First-principles data

Compound & Case & Theory & Remark & Minimum nonbonded H(ads)···S(surf) distance [Å] & Largest Hf-C bond length change, adsorbed minus free molecule [Å] & Largest Hf-N bond length change, adsorbed minus free molecule [Å] \\
\hline
HfCp(NMe2)3 adsorbed on a free monolayer of MoS2, with one top S in 16 missing & 0.72 intact molecules per nm² & r2SCAN+rVV10 & the gap nearly closes, so it's sensitive to the cell and method & 2.75 & -0.052 & 0.030 \\